Calculated properties

Within DFT-LDA, MgZnF₄ (space group Cmmm, #65) (-0.75% biaxial strain parallel to (001)) is found to have an energy difference ΔE with respect to the unstrained lattice of 0.885 meV atom⁻¹.
Ti₃V₂C₂N₃ (space group R3m, #160) (under +5.4% shear between [0001] and [1-100]) was studied in GFN1-xTB (tight binding), where its energy difference ΔE with respect to the unstrained lattice equals 8.861 meV atom⁻¹ and its shear component of the stress tensor equals 6.094 GPa.
Within PET-MAD-S 1.6 (machine-learned potential), SiGe (space group Pmm2, #25) (+3% biaxial strain parallel to (001)) is found to have an energy difference ΔE with respect to the unstrained lattice of 14.97 meV atom⁻¹ and an average in-plane stress (tensile positive) of 3.640 GPa.
Within RPBE, Ge3Si (space group P-3m1) (-0.8% uniaxial strain along [0001]) is found to have an energy difference ΔE with respect to the unstrained lattice of 0.683 meV atom⁻¹ and a uniaxial tensile stress (negative in compression) of -1.149 GPa.
LaPt5 (space group P6/mmm) (+3.6% shear strain between [1-100] and [11-20]) was studied in r2SCAN meta-GGA, where its energy difference ΔE with respect to the unstrained lattice equals 4.980 meV atom⁻¹ and its shear component of the stress tensor equals 2.381 GPa.
Within r2SCAN meta-GGA, Hg₂ZnTe₃ (space group C2, #5) (-2% biaxial strain parallel to (100)) is found to have an energy difference ΔE with respect to the unstrained lattice of 2.351 meV atom⁻¹ and an average in-plane stress (tensile positive) of -0.628 GPa.
LaAlTa₂O₈ (space group C2, #5) (-1% biaxial strain parallel to (100)) was studied in MACE-MPA-0 (machine-learned potential), where its energy difference ΔE with respect to the unstrained lattice equals 1.916 meV atom⁻¹ and its average in-plane stress (tensile positive) equals -2.281 GPa.
Zn₄SnSiO₈ (space group I-4, #82) (-1% biaxial strain parallel to (110)) was studied in DFT (PBEsol), where its energy difference ΔE with respect to the unstrained lattice equals 1.320 meV atom⁻¹ and its average in-plane stress (tensile positive) equals -1.691 GPa.
Within PET-OMAD-S+D3(BJ) (machine-learned potential), BaCa₂F₆ (space group P-3m1, #164) (biaxially strained by +1.6% in the (0001) plane, cell otherwise fixed) is found to have an energy difference ΔE with respect to the unstrained lattice of 3.801 meV atom⁻¹ and an average in-plane stress (tensile positive) of 2.442 GPa.
Within PET-OMAD-S (machine-learned potential), Ta3CN2 (space group Pmm2) (-2.4% uniaxial strain along [100], other dimensions held) is found to have an energy difference ΔE with respect to the unstrained lattice of 13.82 meV atom⁻¹ and a uniaxial tensile stress (negative in compression) of -16.52 GPa.
alpha-silicon nitride (space group P31c, #159) (+2.4% biaxial strain parallel to (0001)) was studied in WC (remark: doubtful: it includes the strain energy of another functional's geometry), where its energy difference ΔE with respect to the unstrained lattice equals 8.097 meV atom⁻¹.
Ga₃AlP₂As₂ (space group Amm2, #38) (+1.2% axial strain in the [010] direction) was studied in PBEsol+D3(BJ) (remark: doubtful: it includes the strain energy of another functional's geometry), where its energy difference ΔE with respect to the unstrained lattice equals 4.238 meV atom⁻¹.